crystal; space group; system; method; remark; defect formation energy [eV]
Ge6SSe2Te3; P1; neutral Se-on-Ge antisite (next to 1 S, 4 Se and 1 Te), 24-atom cell, from the pure elements; SCAN+rVV10; doubtful: it includes the strain energy of another functional's geometry; 1.33
La2Ni4AgP3; P-4m2; neutral La vacancy (V_La), 30-atom supercell, elemental reference states; SevenNet-0 (machine-learned potential); -; 3.55
Pb4SSe2Te; R3m; neutral Se-on-Te antisite (Se_Te), 32-atom supercell, elemental reference states; DFT (r2SCAN); -; -0.33
Tl2CuNiF6; P4/mmm; neutral Tl vacancy (V_Tl), 30-atom supercell, elemental reference states; vdW-DF2; "not the ground state; doubtful: it includes the strain energy of another functional's geometry"; 2.77
MnCo2Sn; P4/mmm; neutral Sn-on-Mn antisite (Sn_Mn), 32-atom supercell, elemental reference states; r2SCAN+rVV10; -; 0.79
PtPdAgB; R3m; neutral Pt vacancy (V_Pt), 28-atom supercell, elemental reference states; mBEEF; doubtful: it includes the strain energy of another functional's geometry; 1.29
HfZrS4; -; neutral S vacancy (next to 1 Hf and 2 Zr) in a sheet, 24-atom cell, from the pure elements; DFT (r2SCAN); -; 3.72
Ba3Ge2Si2; Immm; neutral Ge self-interstitial (Ge_i), 35-atom supercell, elemental reference states; r2SCAN+SOC; doubtful: it includes the strain energy of another functional's geometry; 0.82
Ca2CdI6; C2/m; neutral Ca vacancy, 27-atom cell, from the pure elements; r2SCAN+rVV10; -; 7.12
Ti2NbRu6Al3; P-3m1; neutral Nb-on-Ru antisite (next to 4 Al, 3 Nb and 1 Ti), 36-atom cell, from the pure elements; MACE-MPA-0 (machine-learned potential); -; 1.83
MoSn3S4Te4; Cm; neutral Mo-on-Te antisite (Mo_Te) (3-fold site), 24-atom supercell, elemental reference states; r2SCAN+SOC; doubtful: it includes the strain energy of another functional's geometry; 1.79
Sn4GeTe5; C2/m; neutral Sn vacancy (V_Sn) (site 2 of 2), 30-atom supercell, elemental reference states; SCAN; doubtful: it includes the strain energy of another functional's geometry; 0.39
Zr5C3N2; R-3m; neutral Zr vacancy (V_Zr) (site 2 of 3), 40-atom supercell, elemental reference states; OFR2; doubtful: it includes the strain energy of another functional's geometry; 5.96
MgCo; Fd-3m; neutral Co self-interstitial (Co_i), 24-atom host supercell, Mg-rich regime; SevenNet-0 (machine-learned potential); -; 1.37
Ag2ZnAsS4; I-4; neutral Ag vacancy (V_Ag) (site 1 of 2), 32-atom supercell, elemental reference states; r2SCAN+D3(BJ)-ATM; -; 0.19
Mg3Ag12Al; P4/mmm; neutral Mg vacancy (V_Mg) (site 2 of 2), 32-atom supercell, elemental reference states; DFT (r2SCAN); -; 1.32